ScAl2B6 (P6/mmm), neutral B vacancy, 54-atom cell by PBEsol => density of states within about 0.4 eV of the Fermi level 0.196 states/eV per atom
BaAu2GaSi (Cmme), Pd substituting for Au (4-fold site), 1 in 12 by HSE06 => substitution energy -0.72 eV
Ti7VC2N6 (P1) by SOGGA => density of states within about 0.4 eV of the Fermi level 0.405 states/eV per atom
HfAuAl (F-43m), neutral Al-on-Au antisite defect, supercell of 48 atoms by WC (remark: doubtful: the moment doesn't fit the electron count, so bands are partly filled on this k-mesh) => net spin moment of the cell 1.012 μB, largest spin moment on one atom 0.084 μB
Fe, (0001) film, about 8 Å thick, with In for the outermost Fe by HSE06 (remark: doubtful) => work function 2.81 eV
Mg4ScTi3Rh4Pt4 (P-42m) by r²SCAN => formation energy -0.89 eV per atom
Heusler NbCo2Al (Fm-3m), Mg substituting for Co, 1 in 16 by vdW-DF2 => density of states within about 0.4 eV of the Fermi level 0.510 states/eV per atom, spin polarisation near the Fermi level 6.54 %, net spin moment of the cell 14.95 μB, largest spin moment on one atom 1.082 μB
Zr5Pb3Se (P63/mcm), Se-site P, 1 out of 4 by PET-OMat-S (machine-learned potential) => substitution energy -0.46 eV
GeTiSe3 (R-3), isolated sheet, 2-layer slab by r2SCAN+rVV10 => net magnetic moment 0.00 μB per atom
TiTa5Nb2 (I4/mmm) by r²SCAN => lattice constant a 6.591 Å, lattice constant c 6.598 Å
Rb3Tl3Cl2Br4 (Cm) by PET-OMat-S (machine-learned potential) => formation energy -1.50 eV per atom
SrGe2As2, neutral Ge monovacancy in a sheet, 35-atom supercell, referenced to the pure elements by r²SCAN => formation energy 1.17 eV